First-principles data

r2SCAN-D4//ωB97X-D3(BJ) predicts that the gas-phase dissociative electron attachment e⁻ + SnBrI2 → SnBrI + I⁻ (remark: not checked against measurements) has a thermochemical threshold energy at 0 K of -1.89 eV.
B2GP-PLYP-D3(BJ)//ωB97X-D3(BJ) predicts that the gas-phase dissociative electron attachment e⁻ + Zr(NH2)2(NMe2) → Zr(NH2)2 + NMe2⁻ (remark: not checked against measurements; a ground state's spin is unsure) has a thermochemical threshold energy at 0 K of 3.69 eV.
PBE0-D3(BJ)//ωB97X-D3(BJ) gives the gas-phase dissociative electron attachment e⁻ + GeMe(OH)2 → Ge(OH)2⁻ + CH3 (remark: not checked against measurements) a thermochemical threshold energy at 0 K of 0.92 eV.
PBE0-D3(BJ)//ωB97X-D3(BJ) predicts that the gas-phase dissociative ionization e⁻ + VCl3(NMe2) → VCl2(NMe2)⁺ + Cl + 2 e⁻ (remark: not checked against measurements) has a thermochemical threshold energy at 0 K of 11.34 eV.
r2SCAN-D4//ωB97X-D3(BJ) gives neutral loss of OH on electron ionization of gaseous GaH(OH) (products: GaH⁺ + OH + 2 e⁻) (remark: not checked against measurements) a thermochemical threshold energy at 0 K of 11.44 eV.
B2GP-PLYP-D3(BJ)//ωB97X-D3(BJ) predicts that the gas-phase dissociative electron attachment e⁻ + TaCl4(NEtMe) → TaCl3(NEtMe)⁻ + Cl (remark: not checked against measurements; a ground state's spin is unsure) has a thermochemical threshold energy at 0 K of 2.92 eV.
r2SCAN-D4//ωB97X-D3(BJ) gives electron-impact cracking of VO$_2$F gas to VO$_2$⁺ + F + 2e⁻ (remark: not checked against measurements) a thermochemical threshold energy at 0 K of 14.42 eV.
ωB97M-V//ωB97X-D3(BJ) gives electron-impact cracking of GeFCl$_2$ gas to GeFCl⁺ + Cl + 2e⁻ (remark: not checked against measurements) a thermochemical threshold energy at 0 K of 12.47 eV.
PBE0-D3(BJ)//ωB97X-D3(BJ) predicts that the gas-phase dissociative electron attachment e⁻ + AcOH → CH3CO⁻ + OH (parent molecule: acetic acid) (remark: not checked against measurements) has a thermochemical threshold energy at 0 K of 4.35 eV.
B2GP-PLYP-D3(BJ)//ωB97X-D3(BJ) predicts that the gas-phase dissociative electron attachment e⁻ + AlCl(OEt) → AlCl + OEt⁻ (remark: not checked against measurements) has a thermochemical threshold energy at 0 K of 1.27 eV.
r2SCAN-D4//ωB97X-D3(BJ) predicts that the gas-phase dissociative ionization e⁻ + S(OH)(OiPr) → S(OiPr) + OH⁺ + 2 e⁻ (remark: not checked against measurements) has a thermochemical threshold energy at 0 K of 15.97 eV.
B2GP-PLYP-D3(BJ)//ωB97X-D3(BJ) gives the gas-phase dissociative electron attachment e⁻ + GaH3(PMe3) → GaH2(PMe3)⁻ + H (remark: not checked against measurements) a thermochemical threshold energy at 0 K of 2.82 eV.
ωB97M-V//ωB97X-D3(BJ) gives the gas-phase dissociative electron attachment e⁻ + SiMe(NCO) → SiMe + NCO⁻ (remark: not checked against measurements) a thermochemical threshold energy at 0 K of 1.38 eV.
B2GP-PLYP-D3(BJ)//ωB97X-D3(BJ) gives the gas-phase dissociative ionization e⁻ + CH3C≡CH → C2H + CH3⁺ + 2 e⁻ (parent molecule: propyne) (remark: this method's mean absolute error is over its lab check's limit) a thermochemical threshold energy at 0 K of 15.26 eV.
PBE0-D3(BJ)//ωB97X-D3(BJ) predicts that electron-impact dissociative attachment of SFBr gas forming SF and Br⁻ (remark: not checked against measurements) has a thermochemical threshold energy at 0 K of -0.91 eV.
PBE0-D3(BJ)//ωB97X-D3(BJ) gives the gas-phase dissociative ionization e⁻ + GeMeCl → GeCl⁺ + CH3 + 2 e⁻ (remark: not checked against measurements) a thermochemical threshold energy at 0 K of 10.08 eV.